{"formula": "orthorhombic Y2C", "sg": "Cmcm, No. 63", "xc": "r2SCAN", "log moment slope with log volume": -0.17, "hydrostatic bulk modulus [GPa]": 56.1}
{"formula": "orthorhombic Rh2FeV3", "sg": "Cmmm, No. 65", "xc": "r2SCAN", "electrons per atom (filled shells, V 3d)": 3.8, "band centre from the Fermi level (filled shells, V 3d) [eV]": -2.26, "electrons per atom (filled shells, Fe 3d)": 6.8, "band centre from the Fermi level (filled shells, Fe 3d) [eV]": -2.63, "electrons per atom (filled shells, Rh 4d)": 8.3, "band centre from the Fermi level (filled shells, Rh 4d) [eV]": -3.41}
{"formula": "TaVWMo", "sg": "F-43m", "xc": "r2SCAN", "interband ε2 (0.5 eV)": 59, "interband ε2 (0.75 eV)": 27, "interband ε2 (1 eV)": 24, "interband ε2 (1.25 eV)": 27, "interband ε2 (1.5 eV)": 24, "interband ε2 (2 eV)": 22}
{"formula": "triclinic C14H28Cu2O20", "sg": "P-1, No. 2", "xc": "r²SCAN+rVV10", "site moments (Cu) [μB]": 0.73}
{"formula": "triclinic C9H16DyNaO9", "sg": "P-1, No. 2", "xc": "r²SCAN+rVV10 shifted to the HSE06 gap", "remark": "4f levels left out", "onset of direct absorption at 1 per μm [eV]": 6.87, "calculated onset above band gap [eV]": 0.34, "onset of direct absorption at 10 per μm [eV]": 7.24, "direct absorption at 589 nm [per μm]": 0.00, "efficiency of an ideal solar cell 0.5 μm thick by direct absorption [%]": 0.0}
{"formula": "Ag3ZnF8", "sg": "Cm", "xc": "r2SCAN", "electrons per atom (filled shells, Ag 4d)": 9.3, "band centre from the valence band top (filled shells, Ag 4d) [eV]": -2.50, "electrons per atom (filled shells, Zn 3d)": 9.9, "band centre from the valence band top (filled shells, Zn 3d) [eV]": -4.10, "electrons per atom (filled shells, F 2p)": 5.7, "band centre from the valence band top (filled shells, F 2p) [eV]": -3.42}
{"formula": "rhombohedral Sc8CO3S3", "sg": "R-3m, No. 166", "xc": "r2SCAN", "electrons per atom (filled shells, Sc 3d)": 1.8, "band centre from the Fermi level (filled shells, Sc 3d) [eV]": -3.02, "electrons per atom (filled shells, C 2p)": 3.4, "band centre from the Fermi level (filled shells, C 2p) [eV]": -3.00, "electrons per atom (filled shells, O 2p)": 5.0, "band centre from the Fermi level (filled shells, O 2p) [eV]": -6.71}
{"formula": "triclinic TcCr2AsO6", "sg": "P1, No. 1", "xc": "r²SCAN+U", "electron mass (at 11° from [1−1−1]) [m_e]": 1.2, "electron mass (at 19° from [11−1]) [m_e]": 1.7, "electron mass (at 18° from [1−11]) [m_e]": 11}